Simulation summary

compound  symmetry  case  method  remark  result
the aqueous oxidation of the In-N bond of In(OH)2(H2O)-NH2 (a cluster model of InN) by Br2  -  3 further explicit waters, etchant at 1 mol/L, multistep oxidation  ωB97M-V/C-PCM//B3LYP-D4  this method missed its lab check; includes the metal's uptake of water; the metal may hold too few waters  ΔG(separated reactants → reactant complex) at 25 °C 8.8 kJ mol⁻¹; relative free energy of intermediate 1 from the separated reactants, bond intact and no new group except water on the metal, 25 °C -28.4 kJ mol⁻¹; Gibbs energy of the third transition state relative to the separated reactants (In-Br forms and In-O breaks, 25 °C) -28.8 kJ/mol; Gibbs energy of the third intermediate relative to the separated reactants (with the bond whole and a new group other than water on the metal after the oxidant has split, 25 °C) -70.8 kJ/mol; ΔG_TS4 relative to the sum of the isolated reactants (In-N scission, T = 25 °C) -38.1 kJ mol⁻¹
clean AlN(000-1)-(2×2) with Al adatoms  -  reaction B(C2H5)3(g) → B(C2H5)2* + C2H5* (dissociative adsorption; B(C2H5)2 goes to the N rest atom and C2H5 to the Al adatom) at an adatom and the nearest rest atom (bare Al and bare N), lateral cell area of 1.00 nm²  ωB97M-V//r²SCAN+rVV10  r2SCAN+rVV10 missed its lab check on barriers  Ea from the adsorbed state 0.49 eV; apparent activation energy (TS relative to the separated reactants) -1.33 eV; activation energy of the reverse reaction 2.11 eV; overall activation energy, largest rise from any state to a later one 0.49 eV
bare anatase TiO2(101)  -  C atom (bonded to 3 H and Al; one of 2 alike) of intact adsorbed AlMe2(OiPr), coverage 0.86 per nm²  HSE06 ΔSCF on r²SCAN+rVV10 geometries  its lab check passed, but had no case like this  C 1s core ionization energy (relative to the vacuum level of the surface with no adsorbate, calibrated using one experimental peak) 288.49 eV
Si3H8* → SiH3SiH2SiH2* + H* on Br-precovered, Si-terminated tetragonal WSi2(112) (6.4 Br/nm²)  -  lateral cell area: 1.24 nm²  r²SCAN+rVV10//rev-vdW-DF2  the same calculation in rev-vdW-DF2 missed its lab check on clean surfaces' barriers; the surface itself rearranges; the layer has a lower arrangement that the search missed; the layer rearranges into a higher form than its reference, and a lower one may exist; the saddle is mainly another motion than the bond's breaking  forward activation barrier from the adsorbed reactant 1.08 eV
clean GaP(110)  -  reaction Te(C2H5)2(g) → TeC2H5* + C2H5* (dissociative adsorption; TeC2H5 goes to the Ga atom and C2H5 to the P atom) at two bonded surface atoms (bare Ga and bare P), 1.25 nm² cell  r²SCAN+rVV10  this method missed its lab check on barriers  activation energy Ea measured from the adsorbed state 1.90 eV; ΔE‡ relative to separated reactants 0.40 eV; activation barrier for the reverse reaction 2.33 eV
single Sb adatom at a type-A step edge (square microfacet) of Pd(111)  -  -  transition-state theory on r²SCAN+rVV10 with PBEsol's prefactor  this method missed its lab check on barriers; the slab's magnetism may be an artefact  rate constant k(25 °C) per path for hops along the step's lower edge 7400 s⁻¹; rate constant k(100 °C) per path for hops along the step's lower edge 400000 s⁻¹; rate constant k(250 °C) per path for hops along the step's lower edge 3.7e+07 s⁻¹; rate constant k(400 °C) per path for hops along the step's lower edge 4.6e+08 s⁻¹
wurtzite zinc oxide  -  vanadium-on-Zn substitution, charge +1, spin 1, about C3v symmetry, nucleus: V with 4 O at 1.91 to 1.92 Å, part of the defect and with the most spin  r²SCAN on HSE06 geometries  transition-metal guests' couplings missed their lab check; the orbital term is left out, and may be large  isotropic ⁵¹V hyperfine coupling constant -80.7 MHz; axial anisotropy (A∥ − A_iso)/2 of the ⁵¹V hyperfine tensor 6.95 MHz
α-tellurium dioxide  #92  interstitial Zn, dopant-favourable growth limit, μ_Zn − μ_Zn(elemental) = -1.99 eV  r²SCAN with HSE06 band edges  a lower state may be missing; not checked against measurements  defect formation energy of the -1 charge state for EF at the valence band edge 6.72 eV; defect formation energy of the -2 charge state for EF at the valence band edge 9.02 eV